First-principles data

According to r²SCAN+rVV10, the PtSe₂(0001)/4H SiC(0001)A interface has a d_min (film–substrate) of 1.90 angstrom and an interface dipole barrier of -1.07 eV.
At the r²SCAN+rVV10 level, the PtAl(111)/CaMg₂Sb₂(0001) interface shows a d_min (film–substrate) of 2.66 angstrom and an interface dipole barrier of 1.92 eV.
According to r²SCAN+rVV10, the fcc Co(111)/BP(111)B interface has a d_min (film–substrate) of 1.93 angstrom and an interface dipole barrier of 0.56 eV.
According to r²SCAN+rVV10, Imm2 Cu2GeTe3(010) on I4mm Pb2ZrTiO6(100) [perovskite (110)] has a d_min (film–substrate) of 2.90 angstrom and an interface dipole barrier of 0.60 eV.
At the r²SCAN+rVV10 level, P63/mmc CuS(0001) on P-3m1 HfS2(0001) shows a d_min (film–substrate) of 2.39 angstrom and an interface dipole barrier of -0.11 eV.